Calculated properties

compound; symmetry; case; method; remark; result
PtTe5; P2/m; (001) surface; BEEF-vdW, on RPBE's structures; relaxed again to a volume 10% larger than its try's; "H adsorption energy (BEEF-vdW) 0.73 eV; E_ads of OOH (BEEF-vdW) 4.08 eV; BEEF-vdW adsorption energy of H relative to that of OOH -3.35 eV"
Ti9Ta3Pd2Au14C8; P-3m1; (0001) surface, slab: large; BEEF-vdW, on RPBE's structures; -; "H adsorption energy (BEEF-vdW) 0.05 eV; E_ads of OH (BEEF-vdW) 0.59 eV; BEEF-vdW adsorption energy of H relative to that of OH -0.54 eV"
Ti3NbGaGe7; Pmm2; (001) surface; BEEF-vdW, on RPBE's structures; -; "H adsorption energy (BEEF-vdW) 0.07 eV; N adsorption energy (BEEF-vdW) 0.07 eV; hydrogen adsorption energy minus nitrogen adsorption energy with the BEEF-vdW functional 0.00 eV"
TiAl2Si; P42/mmc; (112) surface; BEEF-vdW, on RPBE's structures; -; "H adsorption energy (BEEF-vdW) -0.36 eV; N adsorption energy (BEEF-vdW) -1.56 eV; hydrogen adsorption energy minus nitrogen adsorption energy with the BEEF-vdW functional 1.20 eV"
ZrZnAs₂ (001); #59; slab: large; BEEF-vdW, on RPBE's structures; -; "H adsorption energy (BEEF-vdW) 0.41 eV; E_ads of OH (BEEF-vdW) 0.56 eV; BEEF-vdW adsorption energy of H relative to that of OH -0.15 eV"
Heusler Co₂MnGe (110); -; slab: large; BEEF-vdW, on RPBE's structures; -; "H adsorption energy (BEEF-vdW) -0.68 eV; N adsorption energy (BEEF-vdW) -0.72 eV; hydrogen adsorption energy minus nitrogen adsorption energy with the BEEF-vdW functional 0.04 eV"
Ti3Ga2Al; P4/mmm; (110) surface, slab: large; BEEF-vdW, on RPBE's structures; -; "H adsorption energy (BEEF-vdW) -0.26 eV; N adsorption energy (BEEF-vdW) -1.91 eV; hydrogen adsorption energy minus nitrogen adsorption energy with the BEEF-vdW functional 1.64 eV"
Zr₄Ru₃Ag₂ (001); #139; slab: large; BEEF-vdW, on RPBE's structures; -; "H adsorption energy (BEEF-vdW) 0.09 eV; E_ads of CO (BEEF-vdW) -0.21 eV; BEEF-vdW adsorption energy of H relative to that of CO 0.30 eV"
Pd₃Pt₃Sn₂ (0001); #194; slab: large; BEEF-vdW, on RPBE's structures; -; "H adsorption energy (BEEF-vdW) -0.46 eV; E_ads of CO (BEEF-vdW) -1.64 eV; BEEF-vdW adsorption energy of H relative to that of CO 1.18 eV"
MnFeNiSi (110); #216; slab: large; BEEF-vdW, on RPBE's structures; -; "H adsorption energy (BEEF-vdW) -0.68 eV; N adsorption energy (BEEF-vdW) -0.73 eV; hydrogen adsorption energy minus nitrogen adsorption energy with the BEEF-vdW functional 0.05 eV"
Sc2ZrRu2CuAg; I4mm; (001) surface, slab: large; BEEF-vdW, on RPBE's structures; -; "H adsorption energy (BEEF-vdW) -0.45 eV; E_ads of CO (BEEF-vdW) -2.68 eV; BEEF-vdW adsorption energy of H relative to that of CO 2.23 eV"
Ti₂GaAl₄Ge (31-2); #12; slab: large; BEEF-vdW, on RPBE's structures; -; "H adsorption energy (BEEF-vdW) -0.24 eV; N adsorption energy (BEEF-vdW) -1.08 eV; hydrogen adsorption energy minus nitrogen adsorption energy with the BEEF-vdW functional 0.84 eV"
PtSi₂ (011); #58; slab: large; BEEF-vdW, on RPBE's structures; -; "H adsorption energy (BEEF-vdW) 0.12 eV; E_ads of CO (BEEF-vdW) -0.87 eV; BEEF-vdW adsorption energy of H relative to that of CO 0.99 eV"
MgPdCd₂ (112); #139; slab: large; BEEF-vdW, on RPBE's structures; -; "H adsorption energy (BEEF-vdW) 0.19 eV; E_ads of CO (BEEF-vdW) -0.61 eV; BEEF-vdW adsorption energy of H relative to that of CO 0.80 eV"
Ti₂BN (010); #63; -; BEEF-vdW, on RPBE's structures; -; H adsorption energy (BEEF-vdW) -0.57 eV